{"formula": "CsRbAl2S4", "sg": "C2", "xc": "PBE0", "remark": "doubtful: it includes the strain energy of another functional's geometry", "energy of mixing ΔE_mix (reference states: RbAlS2 and CsAlS2, both in space group C2/c) [meV atom⁻¹]": 3.019}